{"formula": "cubic As₆Ca₄Rh₇ (111) surface", "sg": "Im-3m", "xc": "r2SCAN", "surface energy [J/m²]": 1.11}
{"formula": "tetragonal ordered LaGa₀.₅Al₀.₅N₂", "sg": "I-4", "xc": "r2SCAN", "volume [Å³ per atom]": 14.3}